First-principles data

crystal	space group	case	functional	remark	result
amorphous indium gallium zinc oxide with an atomic ratio of In:Ga:Zn = 1:2:1	-	O vacancy holding one H (charge 0; as H on metal; the missing O was bonded to 2 In and 1 Ga; nearest metals Ga at 2.0 Å, In at 2.1 Å, In at 2.2 Å, In at 3.2 Å and Zn at 3.3 Å)	HSE06 hybrid DFT	not checked against measurements; a learned potential made the glass; it may ionize in a larger cell	energy of charge state q minus the mean energy of states q−1 and q+1 (q is never stable when positive) 0.58 eV
MoSi2	I4/mmm	Nb_Mo defect	optB86b-vdW on r2SCAN geometries	not checked against measurements; may not be converged with the cell's size	Nb impurity formation energy, referenced to bulk Nb and bulk Mo 0.10 eV
Ni(tmeda)Cl2* + AlH3* → Ni(tmeda)Cl* + AlH3Cl* on Al-terminated NiAl(100)	-	tmeda: tetramethylethylenediamine	rev-vdW-DF2	-	nickel-chlorine distance in the activated complex (bond being broken) 3.46 Å; transition-state Cl–Al distance for the bond being formed 3.53 Å; transition-state imaginary-mode wavenumber with immobile slab atoms, sign dropped 67 cm⁻¹; net adsorbate charge at the transition state from Bader analysis -3.69 e; ΔZPE‡ (forward) -0.02 eV
amorphous Ga-Zn oxide (Ga:Zn = 1:2)	-	Zn atom (bonded to 5 O; to 4 O without the defect; 3.50 Å from the defect) at an O vacancy holding one H (charge -1; as H on metal; the missing O was bonded to 1 Ga and 3 Zn; nearest metals Ga at 1.8 Å, Zn at 2.1 Å, Zn at 2.2 Å, Zn at 2.8 Å and Zn at 3.2 Å)	LAK on r2SCAN geometries	such values missed their lab check; a learned potential made the glass; metals trap two of the electrons, and in HSE06 such forms are almost never as stable as charge +1	C_Q (e²qQ/h) of ⁶⁷Zn -17.9 MHz